PBE predicts that neutral $\mathrm{Sn_{Se}}$ in a sheet of Sn$_2$SeS$_3$ (36-atom host supercell, chemical potentials taken from the elemental phases) has a defect formation enthalpy ΔH$_f$ of 1.15 eV. PBE predicts that FeB-type titanium monosilicide (010) [Pnma, no. 62] (7.2 Å slab) has a N(E) within ~0.2 eV of E$_F$ of 0.661 states/eV per atom.